First-principles data

At the r2SCAN with spin–orbit coupling level, Sc₂Mn₃Fe in Cmcm, no. 63 shows a MAE per unit volume of 0.45 MJ/m³, a MCA energy of 0.068 meV per magnetic atom, an anisotropy field of 2.7 T and a magnetic hardness parameter κ of 1.80.

At the PBE0 level, luberoite (Pt₅Se₄) shows an E_form of -0.43 eV per atom. In the lab, it shows a formation enthalpy of -265.4 kJ/mol, or -0.3056 eV/atom (298 K).

According to r2SCAN, Sr₃Ru₂O₉ in P1̄, no. 2 has an effective density of states for holes at T = 300 K of 2.5e+20 cm⁻³, an energy separation to the next valence band of the same spin of 0.01 eV and an energy distance to the opposite-spin VBM of 0.15 eV.

According to r2SCAN with HSE06 band edges, Cd on Zn's site in Mg6CdZnO8 in P4/mmm (in the growth that favours it most) has a defect formation energy with EF halfway between the VBM and CBM of 0.90 eV.

According to r2SCAN with HSE06 band edges, W replacing Zn in ZnInGaO₄ in R3m, no. 160 (remark: further charges may be stable) has a (4+/3+) charge transition level below the CBM of 0.77 eV.

According to r2SCAN+rVV10 shifted to the HSE06 gap, RaTe₂ in C2/c, no. 15 has a linear absorption coefficient (direct transitions, 589 nm) of 31 per μm.

According to r2SCAN with HSE06 band edges, a K antisite on the Na site in KNaSmTaO₅ in P4/nmm, no. 129 (growth conditions most conducive to defect formation) (remark: further charges may be stable) has an E_form at the VBM (q = 0) of 0.62 eV.

According to r2SCAN+rVV10, Pb(001) on YOF(0001) (rhombohedral oxyfluoride structure) has a separation between the metal and substrate slabs of 3.02 angstrom.

According to r2SCAN+U shifted to the HSE06 gap, K₂UBrCl₆ in P1, no. 1 has a threshold energy for direct absorption of 10 per micrometer of 2.20 eV.

At the r2SCAN level, Ir-193 Mossbauer data on TaIr₃ in P6₃/mmc, no. 194 shows an Ir quadrupole splitting of -1.89 mm/s, an electric field gradient Vzz at Ir of -11.8 ×10²¹ V/m² and an asymmetry parameter of the electric field gradient at Ir of 0.48.

According to r2SCAN, Ir-193 Mossbauer data on NiIr in P6̄m2, no. 187 has an Ir quadrupole splitting of 1.06 mm/s, an electric field gradient Vzz at Ir of 6.91 ×10²¹ V/m² and an asymmetry parameter of the electric field gradient at Ir of 0.00.

At the r2SCAN+rVV10 level, CaAu₂SnS₄ in I222, no. 23 shows an absolute value of the nuclear quadrupole coupling constant of gold of 657 MHz and a highest Au NQR frequency of 329 MHz.